We ran DFT (r2SCAN) on ScPd2In3 [Pmc21] and found that its principal component of the electric field gradient at the scandium site is 3.98 ×10²¹ V/m², its asymmetry parameter η of the Sc EFG tensor is 0.18, its abs(CQ) for Sc is 21.2 MHz and its highest Sc NQR frequency is 4.52 MHz.